Computed values

crystal & space group & theory & wavenumber of the lowest-lying optical phonon at the Brillouin zone centre (negative if imaginary) [cm-1] \\
\hline
Pb$_2$CGe & P3m1 & MACE-MPA-0 (machine-learned potential) & 27.66 \\